Calculated properties

formula	symmetry	case	theory	remark	result	experiment
In2PAs	R3m, No. 160	-	DFT (PBE)	-	average volume per atom 28.0 Å³ per atom	-
Cd5Hg2ZnSe8	Cm, No. 8	-	DFT (PBEsol)	-	arithmetic mean of the Voigt and Reuss shear moduli 15.41 GPa; VRH Young's modulus 42.11 GPa; Poisson's ratio (Hill) 0.367	-
Th2Cu	-	(101)-oriented film, around 9 Å in thickness	DFT-LDA	-	WF 3.46 eV	-
AlGaO3	R32, No. 155	neutral point defect V_Al, 40-atom host supercell	DFT (PBEsol)	-	mean outward relaxation of the nearest neighbours around the defect 0.173 Å; max. displacement of host atoms 0.216 Å	-
Ag2CdO4	I41/amd	neutral Ag vacancy, 28-atom cell, from the pure elements	PET-OMat-S (machine-learned potential)	-	formation energy E_f 3.83 eV	-
SnCuO2 (100) surface	P4/nmm, No. 129	5.7 Å thick layer	DFT (PBEsol)	-	surface formation energy 0.55 J m-2	-
SnZnSi2O6 (001) surface	C2/c, No. 15	7.7 Å thick layer	DFT (PBEsol)	-	E_vac − E_CBM 3.53 eV	-
3R-MoSe2	-	two-dimensional structure, 2-layer slab	revTPSS	doubtful	E_vac − E_CBM 3.94 eV	-
Ti3Nb2N5 (110) surface	I4/mmm, No. 139	6.4 Å thick layer	DFT (PBEsol)	-	mean NN distance 2.056 Å; distance between the top and bottom atomic planes of the slab 4.585 Å; shortest nearest-neighbor distance 1.974 Å	-
CdCl2-type CoCl2	-	-	r2SCAN+rVV10	-	maximum local spin moment 2.624 Bohr magnetons	ordered moment = 3.1 μB (rhombohedral, for Co, neutron diffraction)
TiMo3N4	P-6m2, No. 187	point defect S_N (next to 3 Mo and 3 Ti), 25% S doping	r2SCAN meta-GGA	-	density of electronic states g(E) within roughly 0.4 eV on either side of the Fermi level 0.406 states/eV per atom	-
K4Br3Cl	Im-3m, No. 229	-	r2SCAN meta-GGA	-	mean electronic dielectric constant ε∞ 2.668; zero-frequency electronic refractive index (directional average) 1.633; Δn (ne − no) 0.000	-